Computed values

When orthorhombic yttrium orthoscandate (space group #62) is calculated with DD-r2SCANH with spin-orbit coupling, the energy by which the lowest direct gap exceeds the band gap with the DD-r2SCANH functional is 0.00 eV.

We ran hybrid DFT (HSE06) on tetragonal Al$_3$AgAs$_2$Te$_2$ (space group #115) and found that its phonon thermal conductivity along a at room temperature from the BTE with HSE06 force constants is 4.31 W/(m·K), its κ$_L$ along b at room temperature (BTE, HSE06) is 4.31 W/(m·K), its κ$_L$ along c at room temperature (HSE06, phonon BTE) is 1.48 W/(m·K), its phonon mean free path at which the normalized cumulative κ$_L$ reaches 0.5 (BTE with HSE06, T = 300 K) is 22.6 nm, its isotropic average of κ$_l$ at room temperature in the absence of isotopic disorder (HSE06 Boltzmann transport calculation) is 3.39 W/(m·K) and its fraction of the scattering of heat-carrying phonons arising from four-phonon (4ph) processes in an HSE06 Boltzmann transport calculation at room temperature is 19.6 %.

When W3Al8 (space group C2/m) is calculated with DFT (r2SCAN), the density is 7.77 g/cc, the E$_{hull}$ (compound itself excluded from the hull) is -6 meV atom⁻¹, the cohesive energy per atom is 4.99 eV per atom and the electronic DOS g(E$_F$) is 0.06 per eV per atom.

We ran Boltzmann equation in the hybrid HSE06 on monoclinic Hg$_3$SeS$_2$ (space group #9) (temperature: 300) (remark: k-mesh untested) and found that its mean phonon thermal conductivity at room temperature from Boltzmann transport with the HSE06 hybrid functional is 0.71 W/(m·K), its phonon thermal conductivity κ$_{ph}$ in the direction where it is lowest, from the Boltzmann equation with HSE06 at room temperature is 0.68 W/(m·K) and its max-to-min anisotropy ratio of the phonon thermal conductivity at room temperature from HSE06 BTE calculations is 1.07.